Simulation summary

1. Fe-Pt-Pd-Ni compound Fe₂Pt₂PdNi (space group #99): DFT-PBEsol formation energy -0.12 eV atom⁻¹
2. Fe-Pb compound FePb₄ (space group #124), with the lattice vectors of FeSn₄: MS1 density of states within about 0.4 eV of the Fermi energy 0.407 states/eV per atom, spin polarization near the Fermi level -6.33 %, maximum spin magnetic moment on a single atom 2.453 Bohr magnetons
3. bromine (space group #64), at p = 2 GPa: rVV10 (remark: doubtful) hole eff. mass (directional harmonic avg.) 0.320 m0
4. Sb₅AlN₃As₃ (space group #156): DFT-HSE06 density of states within about 0.4 eV of the Fermi energy 0.295 states/eV per atom
5. Ge₅Si₇C₄ (space group #6), at p = 10 GPa: GFN1-xTB (tight binding) density of states within about 0.4 eV of the Fermi energy 0.103 states/eV per atom
6. Sr₃Ge₂O₇ (space group #139), +1.5% uniaxial deformation along [110]: DFT-r2SCAN a 3.856 Å, lattice parameter c 19.88 Å, calculated density 5.843 g/cc, average nearest-neighbor distance ⟨dNN⟩ 2.071 Å, shortest O–neighbor distance in the first coordination shell 1.883 Å, maximum first-shell O–neighbour separation r_max 1.928 Å
7. Mn-Pd compound MnPd (space group #123), at p = 3 GPa: DFT-HSE06 (remark: not the ground state) net magnetic moment μ 2.39 μB per atom
8. ferrous chloride (space group #4): DFT-HSE06 (remark: not the ground state) maximum spin magnetic moment on a single atom 3.683 Bohr magnetons; vs expt.: FeCl2 (hexagonal, R-3m): ordered moment = 4.4 μB (for Fe, neutron diffraction)
9. Pt-Ni-Au-Al compound Pt₂NiAuAl₆ (space group #156): DFT-r2SCAN formation energy -0.80 eV atom⁻¹
10. LaPtGe₂ (lanthanum platinum germanide) (space group #63): SevenNet-0 (machine-learned potential) bulk modulus K 93 GPa
11. Li₈SF₆ (space group #148): PET-MAD-S 1.6+D3(BJ) (machine-learned potential) formation energy -2.81 eV atom⁻¹
12. C2H6Se2 (space group P212121): LC-ωPBE calculated band gap 10.02 eV
13. NaGaHfTe4 (space group Cm): SevenNet-0 (machine-learned potential) formation energy -0.68 eV atom⁻¹
14. Mg-Au-Ga compound MgAu₂Ga (space group #225): PBEsol+SOC calculated band gap 0.00 eV
15. TiSnPt₁₀P₂ (titanium tin platinum phosphide) (space group #139): PET-MAD-S 1.6 (machine-learned potential) bulk modulus K 194 GPa
16. HfNi3Si4 (space group Pm): PET-OMat-S (machine-learned potential) atomic volume 13.9 Å³ per atom